Computed values

[r2SCAN with HSE06's shift] non-crystalline (ZnO)0.528(In2O3)0.258(GeO2)0.214 (remark: a learned potential made the glass): refractive index at 633 nm = 2.029
[r2SCAN with HSE06's shift] non-crystalline (ZnO)0.72(HfO2)0.14(SiO2)0.14 (remark: a learned potential made the glass): refractive index at 633 nm = 1.920
[r2SCAN with HSE06's shift] non-crystalline (In2O3)0.55(SnO2)0.45 (remark: a learned potential made the glass): refractive index at 633 nm = 2.122
[r2SCAN with HSE06's shift] non-crystalline (PbO)0.575(Ga2O3)0.25(TeO2)0.175 (remark: a learned potential made the glass): refractive index at 633 nm = 2.173
[r2SCAN with HSE06's shift] non-crystalline B0.64Si0.36O1.307N0.249 (remark: a learned potential made the glass): refractive index at 633 nm = 1.549
[r2SCAN with HSE06's shift] a-ZnO–SiO₂–SnO₂ (54 mol% ZnO, 30 mol% SiO₂, 16 mol% SnO₂) (remark: a learned potential made the glass): refractive index at 633 nm = 1.818
[r2SCAN with HSE06's shift] non-crystalline (In2O3)0.869(HfO2)0.131 (remark: a learned potential made the glass): refractive index at 633 nm = 2.134
[r2SCAN with HSE06's shift] non-crystalline (SnO2)0.71(In2O3)0.29 (remark: a learned potential made the glass): refractive index at 633 nm = 2.110
[r2SCAN with HSE06's shift] amorphous In58Sn26Ga16 oxide (remark: a learned potential made the glass): refractive index at 633 nm = 2.101
[r2SCAN with HSE06's shift] non-crystalline (In2O3)0.333(SnO2)0.667 (remark: a learned potential made the glass): refractive index at 633 nm = 2.126
[r2SCAN with HSE06's shift] non-crystalline (ZnO)0.697(Ga2O3)0.124(HfO2)0.18 (remark: a learned potential made the glass): refractive index at 633 nm = 1.986
[r2SCAN with HSE06's shift] amorphous Sn76Ga24 oxide (remark: a learned potential made the glass): refractive index at 633 nm = 2.040
[r2SCAN with HSE06's shift] non-crystalline Si0.65B0.27La0.08O1.238N0.391 (remark: a learned potential made the glass): refractive index at 633 nm = 1.660
[r2SCAN with HSE06's shift] non-crystalline (SnO2)0.683(Ga2O3)0.198(ZnO)0.12 (remark: a learned potential made the glass): refractive index at 633 nm = 2.026
[r2SCAN with HSE06's shift] non-crystalline (SnO2)0.5(Ga2O3)0.147(In2O3)0.135(MgO)0.218 (remark: a learned potential made the glass): refractive index at 633 nm = 1.994
[r2SCAN with HSE06's shift] non-crystalline (ZnO)0.54(Ga2O3)0.263(In2O3)0.197 (remark: a learned potential made the glass): refractive index at 633 nm = 2.014